According to r2SCAN with HSE06 band edges, Al_Si in δ-SrSiO3 (Wyckoff 2i, x = 0.04, y = 0.02, z = 0.7, growth conditions giving the defect its lowest formation energy) has a formation energy (EF = Eg/2) of 0.38 eV.
According to HSE, the (010) surface of Sn2P2S6 [P21/c] (ending in S over S, from the bulk band edges) has an E_vac − E_VBM of 6.34 eV.